DFT results

Compound  Symmetry  System  Functional  Remark  WF [eV]
MgZn2O3 (magnesium zinc oxide)  -  (10-10)-oriented film, about 10 Å thick ({211} on the underlying cubic axes), with Cd for the outermost Zn  GGA-PBEsol  -  5.34
Y3AuAl3Si2  P-62m  (10-10) surface, 17.9 Å film  r²SCAN  -  2.80
orthorhombic intermetallic SrZn3(100) surface  Pmmn, no. 59  6.4 Å film  r2SCAN+SOC  -  2.03
VMo11  Immm  (001) surface, 13.2 Å film  GGA-PBEsol  -  4.65
tetragonal As3Ca4La2O2(101) surface  I4/mmm, no. 139  4.4 Å film  HSE  -  2.35
Co5NiGa6  -  (010) film, about 12 Å thick ({110} on the underlying cubic axes), with Ru for the outermost Co  mBEEF  -  4.89
TaAlSi (tantalum aluminum silicide)  -  (0001)-oriented film, about 11 Å thick, with Ga for the outermost Al  MS0  -  3.94
tetragonal intermetallic Rh5Al(110) surface  P4/mmm, no. 123  7.7 Å film  r2SCAN+SOC  -  5.03
GeC  P2/m  sheet, 3 layers  rVV10  -  4.44
monoclinic NbWGe4 (niobium tungsten germanide)  C2/m, no. 12  (110) face, 12.4 Å film  GGA-PBEsol  -  4.85
tetragonal intermetallic Ca6AuAg(100) surface  I4/mmm, no. 139  5.2 Å film  optB88-vdW  -  2.79
tetragonal intermetallic Sc6RuCo(100) surface  I4/mmm, no. 139  4.4 Å film  HSE  doubtful  3.23
TiNbRu2  P4/mmm  (110) surface, 10.8 Å film  GGA-PBEsol  -  4.51
tetragonal Y2Sb (yttrium antimonide)  I4/mmm, no. 139  (100) face, 6.6 Å film  r²SCAN  -  3.06
orthorhombic intermetallic AgCu9(100) surface  Cmmm, no. 65  5.5 Å film  r²SCAN  doubtful: the k-mesh, or the interpolation on it, may be too coarse  4.53
ZrNiBi  F-43m  (110) surface, 8.8 Å film  r2SCAN+rVV10  -  4.17